Simulation summary

| crystal | space group | case | theory | minimum effective mass of holes over all directions at the HSE06 level [mₑ] | assured HSE06 hole DOS effective mass [mₑ] | p-type Fermi surface complexity factor calculated with the HSE06 hybrid functional | assured p-type complexity factor at the HSE06 level | HSE06 minimum direct VB1–VB2 splitting near the VBM [eV] |
|---|---|---|---|---|---|---|---|---|
| ZnGaAsS | Pmm2 | carriers: holes | DFT-HSE06 | 0.10 | 0.57 | 3.5 | 3.5 | 0.35 |